Simulation summary

Crystal & Case & Theory & Remark & Mo 3d5/2 core-level binding energy relative to EF (calibrated against one experimental peak) [eV] & Mo 3d5/2 BE shift from the substrate signal [eV] \\
\hline
Mo(110)-(2×1)-O (θ = 1/2, 3-fold hollow sites) & surface Mo atom (bonded to O, H and 10 Mo; 1.2 Å below the adsorbate-free surface's top heavy atom; one of 2 alike) beside reacted SiH3(NiPr2) (split into C6H16NSi (on O) and H (on Mo)), surface coverage 0.89 nm⁻² & PBEsol ΔSCF on r2SCAN+rVV10 geometries & its lab check passed, but had no case like this; other products may be lower & 227.98 & 0.09 \\